According to DFT (PBEsol), B diffusion along the Σ9 (114)[1-10] symmetric tilt grain boundary in bcc Mo (remark: the same calculation in r2SCAN missed its lab check) has a segregation energy from its most stable site in bulk Mo (negative if bound) of -3.47 eV.
According to ωB97X-D3(BJ), the Ta(NH2)Cl4 + NH3 → Ta(NH2)2Cl3 + HCl protolysis transition state in the gas phase (on the singlet surface) has a magnitude of the imaginary frequency of 72 cm-1 and a total Hirshfeld charge on the first reactant's atoms of 0.00 e.
According to optB88-vdW//rev-vdW-DF2, the reaction of adsorbed Hf(NH3)Br to give adsorbed Hf(HBr)(NH2) on a slab of HfN(100) terminated by Hf/N (remark: the same calculation in rev-vdW-DF2 missed its lab check; the path's real top is probably higher; only an estimate, as no saddle converged; a reactant or product has no intact minimum) has an activation barrier from the adsorbed reactant of 1.72 eV.
At the rev-vdW-DF2 with HSE06 band edges level, Sc_Hf in ordered Hf0.5Zr0.5O2 (P21) (chemically ordered alloy, elemental reservoirs (Δμi = 0 for all species)) (remark: not checked against measurements) shows a formation energy with Fermi level in mid gap of 0.62 eV and a most stable charge with Fermi level in mid gap of -1 e.
According to r²SCAN ΔSCF on HSE06 geometries, a Ge atom (bonded to 3 Ge at 2.53 to 2.62 Å; 0.0 Å from the defect's centre; 1.1 Å into the Ge from the interface) at a Ge dangling bond (backed by three Ge) (charge -1; 1.1 Å into the Ge from the interface) in a stack of GeO2-on-germanium system with (001) substrate orientation (remark: atoms' shifts narrowly missed their lab check; one small model of the interface) has a core-level Ge 2p binding-energy shift (relative to the same atom without the defect) of -0.88 eV.
According to DFT (PBEsol), CoAl (Pm-3m) (under a constant hydrostatic pressure of 4 GPa, in shear on (110) along [001], other stresses relaxed, stress and strain counted from the hydrostatic state) (remark: not checked against measurements) has an ideal shear strength (first peak of the true stress) of 24.5 GPa and an engineering shear strain at the peak stress of 28 %.
At the DFT (PBEsol) level, the solute Mn on the (0001) surface of Ru (P63/mmc) (unreconstructed, with the B step (close-packed, with a triangular microfacet), on the vicinal (01-19) surface with terraces 10.5 Å wide on average, between A and B steps in turn, one Mn per 8.1 Å of step, with Mn in place of a step-edge Ru atom) shows a height above the unrelaxed step edge of -0.09 Å, an offset from the unrelaxed step edge towards the lower terrace of -0.07 Å and a shortest Mn-Ru distance of 2.52 Å.
According to DD-PBE0 on HSE06 geometries, Si on Ga's site next to a vacancy of Ga in zinc-blende GaAs (F-43m) (charge -1, spin 1/2, about C1 symmetry, nucleus: As with 4 Ga at 2.46 to 2.50 Å, 4.08 Å from the atom with the most spin) has a quadrupole coupling eQVzz/h of ⁷⁵As of 16.5 MHz and a net spin on the atom (in its Voronoi cell) of 0.044 electrons.
According to r²SCAN-D4//rev-vdW-DF2, solid W(C9H14N2)(CO)5 (C9H14N2 has SMILES C=CCN1[C-]=[N+](CC=C)CC1) (molecular crystal, space group P21/c, 4 formula units per primitive cell) (remark: the same calculation in rev-vdW-DF2 missed its lab check on differences between like compounds) has a static sublimation energy (no vibrations) of 124.5 kJ/mol, a sublimation enthalpy at 298 K of 119.2 kJ/mol and a D4 dispersion part of the static sublimation energy of 73.8 kJ/mol.
According to one-shot HSE06 on r²SCAN+rVV10 orbitals and geometries, an unsupported 6-cation-layer (100) slab cleaved from ferroelectric o-Hf0.5Zr0.5O2 (Pca21) (polarization along c, Hf and Zr in alternating planes, 1×2 cell, clean surfaces, 2 Ga substituting for Hf and 1 O vacancy per 51 Å² cell, dopants in the central layers) (remark: not checked against measurements; the doped film is only metastable) has a solution energy (taking up β-Ga2O3 and giving off monoclinic HfO2) of 0.996 eV per Ga.
According to HISS, V_Si near the interface of HfO2-capped SiO2 on Si(110) (2.7 Å into the Si from interface 4, the lower (110) face of Si against SiO2, at a site bonded to 4 Si) (remark: one site in one model; one charge is only metastable; the same calculation in HSE06 missed its lab check) has a transition level above valence band of Si (-1/-2) of 1.50 eV.
According to r²SCAN+rVV10//rev-vdW-DF2, the reaction ZrI* + H* → Zr* + HI* on Al-terminated D023-ZrAl3(110) (remark: this method puts whole depositions too far uphill) has a reaction energy (each species adsorbed separately) of 2.68 eV.
According to HSE06 + one-dimensional multiphonon theory, interstitial H in h-BN (P63/mmc) (net spin 0 μB at charge +1 and 1 μB at charge 0) (remark: one charge is never the lowest (negative U); the carrier changes its orbital on the way; from an extrapolated curve; such values missed their lab check badly, and real capture can be far faster) has a direct multiphonon capture cross-section at 300 K (electron capture at charge +1) of 1.2e-14 cm², a direct multiphonon capture cross-section at 150 K (electron capture at charge +1) of 2.4e-14 cm², a direct multiphonon capture cross-section at 450 K (electron capture at charge +1) of 8e-15 cm², a direct multiphonon capture coefficient at 300 K (electron capture at charge +1) of 1.3e-07 cm³/s and an activation energy of the capture cross-section near 300 K (electron capture at charge +1) of -0.03 eV.
At the rev-vdW-DF2//r²SCAN+rVV10 level, the etch step (*N)2SiF2 + HCl(g) → (*N)SiClF2 + *NH (HCl breaking the Si-N back bond; once the site has reacted with 1 HF) on β-Si3N4(10-10) slab capped with 4.5 NH2/nm² and 4.5 NH/nm² (supercell cross-section 1.32 nm²) (remark: r2SCAN+rVV10 missed its lab check on barriers; a higher saddle may lie on the way; the saddle covers only a later part of the step; the saddle covers only part of the step) shows a reverse barrier of 1.37 eV.
At the BEEF-vdW on rev-vdW-DF2 geometries level, an ordered monolayer of the phosphonic acid C6H2F5O3P (R-PO(OH)2 → RPO3H* + ½ H2, R = pentafluorophenyl) on adsorbate-free TiN(100) (3.74 × 10¹⁴ molecules/cm², 2 per cell) (remark: this kind of calculation missed its lab check; such changes were mostly too negative) shows a change in work function on coating of 1.88 eV.
At the hybrid DFT (HSE06) level, V_O + F near the interface of a-HfO2 on a-SiO2 (model 2) (0.3 Å into the a-HfO2 from interface 1) (remark: one site in one model; shallow levels aren't counted) shows a stable charge across the gap of amorphous HfO2 of 1 e.
At the DD-RSH-CAM level, Li on Al's site in luzonite Ga3AlAs4 (P-43m) (an ordered alloy) (remark: a further charge may be stable) shows a highest stable charge of 0.00 e and a lowest stable charge of -2 e.
At the LDA on r²SCAN+rVV10 geometries level, a capacitor stack at 0 V (film: wurtzite Al0.67Sc0.33N (0001), both electrodes: Ru (0001)) (8 cation planes thick, ordered alloy with zigzag chains of the rarer cation, hcp Ru strained to fit the film, abrupt single-domain model, with 2/3 N added for each outermost cation at its top interface, polarized toward the top interface) (remark: the same calculation in HSE06 missed its lab check) shows an electron barrier (interface that the polarization points away from) of 1.10 eV, an electron barrier (interface that the polarization points toward) of 1.74 eV, a hole barrier (interface that the polarization points away from) of 1.69 eV and a hole barrier (interface that the polarization points toward) of 1.05 eV.
According to hybrid DFT (HSE06), Li on Al's site next to Li on Al's site in wurtzite AlN (P63mc) (in its lowest form at each charge) (remark: the spin is unsure; not checked against measurements) has a relaxation volume (charge -1, Fermi level at the valence band top) of 9.0 Å³, a relaxation volume (charge -1, Fermi level at the conduction band bottom) of 2.0 Å³, a slope of the formation energy with tensile biaxial strain in the (001) plane (charge -1, Fermi level at the valence band top) of -246 meV/%, a slope of the formation energy with tensile strain under uniaxial stress along [100] (charge -1, Fermi level at the valence band top, minimum over orientations) of -148 meV/% and a slope of the formation energy with tensile strain under uniaxial stress along [100] (charge -1, Fermi level at the valence band top, maximum over orientations) of 27 meV/%.
According to G0W0@ωB97X-D3(BJ)//ωB97X-D3(BJ), gaseous SnH2F2 (name: difluorodihydridotin) has a binding energy of occupied level 1 (counted from the highest, with levels of like energy grouped) of 13.0 eV.
According to HSE06 on r²SCAN geometries, one Ge interstitial in hydrogenated amorphous silicon carbide, a-SiC:H, at 42% H (midgap Fermi level) (remark: not checked against measurements; the glass is a bond-switching model; no lower charge was tried) has a most stable charge state of 0.00 e.
At the transition-state theory on RPBE with PBEsol's prefactor level, an isolated Ti adatom at a close-packed step edge of Rh(100) (remark: the same calculation in r2SCAN+rVV10 missed its lab check on barriers) shows a rate per path of hopping along the step's foot (25 °C) of 79 s⁻¹, a rate per path of hopping along the step's foot (100 °C) of 12000 s⁻¹, a rate per path of hopping along the step's foot (250 °C) of 3.8e+06 s⁻¹ and a rate per path of hopping along the step's foot (400 °C) of 9.2e+07 s⁻¹.
According to r²SCAN+rVV10, the reaction Si-O + CH3OH → Si-OCH3 + H-O of one molecule with one Si-O bond in amorphous Si42C10O64 cell representing H-free SiOC with 9 at.% C (one representative site, d(Si–O) = 1.67 Å, ∠Si–O–Si = 131°, attacked Si bound to 3 O + 1 C, leaving O to 2 Si) (remark: the glass is a bond-switching model; other bonds change too) has a zero-point correction to the energy of the molecule beside the bond before it reacts (relative to the free gas and the empty glass) of 0.07 eV.
At the r²SCAN+rVV10 level, Br-covered Ir(100) at a coverage of 10.2 Br atoms/nm², starting from the clean surface (1.18 nm^2 surface supercell) shows a mean Bader charge before the modification (surface Ir bonded to 1 Br of the added atoms) of -0.06 e, a mean Bader charge after the modification (surface Ir bonded to 1 Br of the added atoms) of 0.12 e, a mean length of the intact back bonds to Ir before the modification (surface Ir bonded to 1 Br of the added atoms) of 2.673 Å and a mean length of the intact back bonds to Ir after the modification (surface Ir bonded to 1 Br of the added atoms) of 2.686 Å.
At the LAK on r²SCAN geometries level, a Ga atom (bonded to 4 O; 3.64 Å from the defect) at an O vacancy (charge +2; the missing O was bonded to 2 Ga and 1 Zn; nearest metals Zn at 1.5 Å, Ga at 2.1 Å, Ga at 2.9 Å, Zn at 3.1 Å and Ga at 3.3 Å) in amorphous gallium-zinc oxide (1:1 Ga:Zn) (remark: such values missed their lab check; a learned potential made the glass; includes a lasting rearrangement of the glass) shows a quadrupole coupling C_Q of ⁷¹Ga of -16.8 MHz.
At the DFT (r2SCAN) level, Si on Ga's site next to a vacancy of Ga in wurtzite GaN (P63mc) (charge -1, C1 symmetry, atom: the defect's Si, with 4 N as neighbours) (remark: the defect has a further local mode, which wasn't calculated) shows an on-site force constant (stiffest axis, with all other atoms held) of 38.9 eV/Å², an on-site force constant (middle axis, with all other atoms held) of 27.7 eV/Å² and an on-site force constant (softest axis, with all other atoms held) of 25.6 eV/Å².
According to rev-vdW-DF2//r²SCAN+rVV10, the reaction PdH* + Cl* + H2(g) → PdH2* + HCl(g) at a top Pd atom (originally bonded to 4 Cl) on α-PdCl2(110) (1.55 nm^2 surface supercell) (remark: not checked against measurements; a state may be metastable) has a reaction energy of the ligand's uptake of 0.78 eV.
At the hybrid DFT (HSE06) level, the N_O-N_O associate in baddeleyite (zirconia) (minimum-energy configuration at every charge state) (remark: not checked against measurements) shows a lowest principal value of the elastic dipole (positive if it expands the crystal) (charge +4, Fermi level at the valence band top) of 4.4 eV, a middle principal value of the elastic dipole (positive if it expands the crystal) (charge +4, Fermi level at the valence band top) of 16.4 eV and a highest principal value of the elastic dipole (positive if it expands the crystal) (charge +4, Fermi level at the valence band top) of 19.7 eV.
At the rev-vdW-DF2//r²SCAN+rVV10 level, the reaction CH3* + H* → CH4(g) (recombinative desorption) at two bonded surface atoms (Ga-CH3 and Bi-H) on otherwise bare GaAs(110) (periodic surface cell, 1.35 nm²) (remark: not checked against measurements) shows a reaction energy (to the separated products) of -0.90 eV, a reaction energy (to the adsorbed products, before desorption) of -1.03 eV and a desorption energy of the gaseous product of 0.13 eV.
At the HSE06 on r²SCAN+rVV10 geometries level, Ca-Nb codoped zincblende GaN with 16.7% and 8.33% of the cations replaced, respectively (stress-free, Ga36Ca8Nb4N48 SQS supercell, one configuration) (remark: this method missed its lab check) shows a theoretical band gap (counting any defect levels) of 1.67 eV.
At the DFT (r2SCAN) level, a V_N–2H complex near the Si2N2O/Si(001) interface (z = 0.2 Å into Si, with z = 0 at interface 1) (remark: one site in one model; the passivant doesn't stay bonded at the defect; not checked against measurements) shows a binding energy (positive if bound) relative to 2 separate atoms of interstitial H 4.5 Å into the amorphous Si2N2O (Fermi level at mid-gap of Si) of -0.75 eV.
According to G0W0@ωB97X-D3(BJ)//ωB97X-D3(BJ), gaseous IrCl3 (name: iridium trichloride) (remark: not checked against measurements) has a binding energy of occupied level 19 (counted from the highest, with levels of like energy grouped) of 15.9 eV, a binding energy of occupied level 20 (counted from the highest, with levels of like energy grouped) of 25.4 eV and a binding energy of occupied level 21 (counted from the highest, with levels of like energy grouped) of 25.9 eV.